Computed values

* near-interface Si dangling bond with three C neighbours in SiO<sub>2</sub> on the polar 4H-SiC surfaces, 0.8 Å into the 4H-SiC from interface 1, the Si face, (0001), of 4H-SiC against SiO2, total charge 0, reaction: Si• + H2 → Si-H + H: r2SCAN+rVV10 + transition-state theory with a kT/h prefactor (remark: one path at one site in one model; the released atom ends up bonded, not free; the same calculation in HSE06 missed its lab check) log10 of the zero-point-corrected forward rate per second (at 125 °C) 2.8, log10 of the zero-point-corrected forward rate per second (at 400 °C) 7.2, log10 of the zero-point-corrected reverse rate per second (at 125 °C) -10.9, log10 of the zero-point-corrected reverse rate per second (at 400 °C) -1.0